DFT results

Compound & Case & Method & Remark & Highest filled level relative to the wurtzite phase's (aligned at the anions) [eV] & Lowest empty level relative to the wurtzite phase's (aligned at the anions) [eV] \\
\hline
La-substituted AlN in the zinc blende structure, with a La cation site fraction of 8.33% & unstressed, disorder represented by a single Al$_{44}$La$_4$N$_{48}$ quasirandom cell & HSE06 on r2SCAN+rVV10 geometries & not checked against measurements & -0.18 & -0.38 \\
vacancy-compensated Hf-doped rocksalt GaN (Hf on 12.5% and vacancies on 4.17% of all cation sites) & unstressed, disorder represented by a single Ga$_{40}$Hf$_6$N$_{48}$ quasirandom cell & HSE06 on r2SCAN+rVV10 geometries & not checked against measurements & -0.24 & -0.20 \\
h-BN-like AlN constrained to flat layers with 33.3% cation-site Sc forming continuous columns along [0001] & supercell of Al$_{32}$Sc$_{16}$N$_{48}$, σ$_{ij}$ = 0 for all components & HSE06 on r2SCAN+rVV10 geometries & not checked against measurements & 1.45 & -0.55 \\
zinc blende Al0.67Sc0.33N with Mg on 8.33% of the cation sites and O on 8.33% of the anion sites & stress-free, one quasi-random Al28Sc16Mg4N44O4 cell & HSE06 on r2SCAN+rVV10 geometries & not checked against measurements & -0.09 & -0.63 \\
rock salt ZnO with Ca on 25% of the cation sites & stress-free, one quasi-random Zn36Ca12O48 cell & HSE06 on r2SCAN+rVV10 geometries & not checked against measurements & 0.12 & 0.36 \\
Lu-doped layered hexagonal Al$_{0.67}$Sc$_{0.33}$N (16.7% of cation sites, layers held flat) & unstressed, disorder represented by a single Al$_{24}$Sc$_{16}$Lu$_8$N$_{48}$ quasirandom cell & HSE06 on r2SCAN+rVV10 geometries & not checked against measurements & 1.20 & -0.71 \\
Lu-doped layered hexagonal AlN (41.7% of cation sites, layers held flat) & unstressed, disorder represented by a single Al$_{28}$Lu$_{20}$N$_{48}$ quasirandom cell & HSE06 on r2SCAN+rVV10 geometries & not checked against measurements & 1.12 & -0.39 \\
layered hexagonal (held flat) GaN with Sr on 8.33% of the cation sites and Sn on 8.33% of the cation sites & stress-free, one quasi-random Ga40Sr4Sn4N48 cell & HSE06 on r2SCAN+rVV10 geometries & not checked against measurements & 0.17 & -0.05 \\
zinc-blende-type AlN alloyed with Zr, with cation-site fractions of 18.8% Zr and 6.25% compensating vacancies & unstressed, disorder represented by a single Al$_{36}$Zr$_9$N$_{48}$ quasirandom cell & HSE06 on r2SCAN+rVV10 geometries & not checked against measurements & 0.23 & -0.83 \\
layered hexagonal phase of GaN containing zinc at 16.7% and niobium at 8.33% of the cation sites, constrained to stay flat & unstressed, disorder represented by a single Ga$_{36}$Zn$_8$Nb$_4$N$_{48}$ quasirandom cell & HSE06 on r2SCAN+rVV10 geometries & not checked against measurements & 0.05 & -0.31 \\
Zn/Nb co-doped zinc-blende GaN (4.17% Zn and 2.08% Nb, as fractions of cation sites) & unstressed, disorder represented by a single Ga$_{45}$Zn$_2$NbN$_{48}$ quasirandom cell & HSE06 on r2SCAN+rVV10 geometries & not checked against measurements & 0.39 & -0.21 \\
layered hexagonal phase of GaN containing calcium at 8.33% and germanium at 8.33% of the cation sites, constrained to stay flat & unstressed, disorder represented by a single Ga$_{40}$Ca$_4$Ge$_4$N$_{48}$ quasirandom cell & HSE06 on r2SCAN+rVV10 geometries & not checked against measurements & 0.30 & -0.04 \\
zinc blende ZnO with Sc on 4.17% of the cation sites and compensating vacancies on 2.08% of the cation sites & stress-free, one quasi-random Zn45Sc2O48 cell & HSE06 on r2SCAN+rVV10 geometries & not checked against measurements & -0.01 & -0.12 \\
zinc-doped cubic rocksalt Al$_{0.67}$Sc$_{0.33}$N (18.8% of cation sites) with a compensating nitrogen deficiency of 6.25% of the N sites & unstressed, disorder represented by a single Al$_{23}$Sc$_{16}$Zn$_9$N$_{45}$ quasirandom cell & HSE06 on r2SCAN+rVV10 geometries & not checked against measurements & 0.77 & 0.49 \\
rock salt AlN & σ$_{ij}$ = 0 for all components & HSE06 on r2SCAN+rVV10 geometries & not checked against measurements & 0.90 & 1.38 \\
Cr-substituted AlN in the zinc blende structure, with a Cr cation site fraction of 4.17% & unstressed, disorder represented by a single Al$_{46}$Cr$_2$N$_{48}$ quasirandom cell & HSE06 on r2SCAN+rVV10 geometries & not checked against measurements & 0.15 & -0.40 \\
zinc blende GaN with Y on 33.3% of the cation sites & stress-free, one quasi-random Ga32Y16N48 cell & HSE06 on r2SCAN+rVV10 geometries & not checked against measurements & -0.01 & -0.06 \\
zinc-blende-type Al$_{0.75}$Sc$_{0.25}$N alloyed with Ti, with cation-site fractions of 18.8% Ti and 6.25% compensating vacancies & unstressed, disorder represented by a single Al$_{24}$Sc$_{12}$Ti$_9$N$_{48}$ quasirandom cell & HSE06 on r2SCAN+rVV10 geometries & not checked against measurements & -0.16 & -0.53 \\
zincblende Al$_{0.83}$Sc$_{0.17}$N containing compensating cation vacancies (4.17% of cation sites) and nitrogen vacancies (4.17% of nitrogen sites) & unstressed, disorder represented by a single Al$_{38}$Sc$_8$N$_{46}$ quasirandom cell & HSE06 on r2SCAN+rVV10 geometries & not checked against measurements & -0.50 & -0.43 \\
rocksalt GaN with O on 6.25% of the anion sites and compensating vacancies on 2.08% of the cation sites & supercell of Ga$_{47}$N$_{45}$O$_3$, σ$_{ij}$ = 0 for all components & HSE06 on r2SCAN+rVV10 geometries & not checked against measurements & -0.33 & -1.06 \\
B-substituted AlN in the zinc blende structure, with a B cation site fraction of 2.08% & unstressed, disorder represented by a single Al$_{47}$BN$_{48}$ quasirandom cell & HSE06 on r2SCAN+rVV10 geometries & not checked against measurements & -0.17 & -1.29 \\
Li/V co-doped zinc-blende AlN (16.7% Li and 16.7% V, as fractions of cation sites) & unstressed, disorder represented by a single Al$_{32}$Li$_8$V$_8$N$_{48}$ quasirandom cell & HSE06 on r2SCAN+rVV10 geometries & not checked against measurements; an electronic state is unsure & -0.12 & 0.04 \\
rock salt GaN with Zn on 25% of the cation sites and Hf on 25% of the cation sites & stress-free, one quasi-random Ga24Zn12Hf12N48 cell & HSE06 on r2SCAN+rVV10 geometries & not checked against measurements & -0.09 & 0.15 \\
zinc blende AlN with Sc on 41.7% of the cation sites & stress-free, one quasi-random Al28Sc20N48 cell & HSE06 on r2SCAN+rVV10 geometries & not checked against measurements & -0.12 & -0.72 \\
layered hexagonal GaN (layers constrained to be planar) doped with 6.25% Ca on the cation sublattice and charge-compensated by 2.08% vacancies on the N sublattice & unstressed, disorder represented by a single Ga$_{45}$Ca$_3$N$_{47}$ quasirandom cell & HSE06 on r2SCAN+rVV10 geometries & not checked against measurements & 0.44 & 0.06 \\
Na/Sc co-doped zinc-blende ZnO (4.17% Na and 4.17% Sc, as fractions of cation sites) & unstressed, disorder represented by a single Zn$_{44}$Na$_2$Sc$_2$O$_{48}$ quasirandom cell & HSE06 on r2SCAN+rVV10 geometries & not checked against measurements & 0.37 & -0.14 \\
Sr-substituted ZnO in the zinc blende structure, with a Sr cation site fraction of 4.17% & unstressed, disorder represented by a single Zn$_{46}$Sr$_2$O$_{48}$ quasirandom cell & HSE06 on r2SCAN+rVV10 geometries & not checked against measurements & 0.01 & -0.10 \\
layered hexagonal phase of GaN containing magnesium at 33.3% and tantalum at 16.7% of the cation sites, constrained to stay flat & unstressed, disorder represented by a single Ga$_{24}$Mg$_{16}$Ta$_8$N$_{48}$ quasirandom cell & HSE06 on r2SCAN+rVV10 geometries & not checked against measurements & -0.33 & -0.43 \\
layered hexagonal (held flat) GaN with La on 16.7% of the cation sites & stress-free, one quasi-random Ga40La8N48 cell & HSE06 on r2SCAN+rVV10 geometries & not checked against measurements & 0.05 & -0.17 \\
layered hexagonal phase of AlN containing calcium at 25% and titanium at 25% of the cation sites, constrained to stay flat & unstressed, disorder represented by a single Al$_{24}$Ca$_{12}$Ti$_{12}$N$_{48}$ quasirandom cell & HSE06 on r2SCAN+rVV10 geometries & not checked against measurements & 0.45 & -0.46 \\
Sc-doped layered hexagonal AlN (29.2% of cation sites, layers held flat) & unstressed, disorder represented by a single Al$_{34}$Sc$_{14}$N$_{48}$ quasirandom cell & HSE06 on r2SCAN+rVV10 geometries & not checked against measurements & 1.36 & -0.48 \\
Cd-substituted ZnO in the zinc blende structure, with a Cd cation site fraction of 33.3% & unstressed, disorder represented by a single Zn$_{32}$Cd$_{16}$O$_{48}$ quasirandom cell & HSE06 on r2SCAN+rVV10 geometries & not checked against measurements & 0.01 & -0.11 \\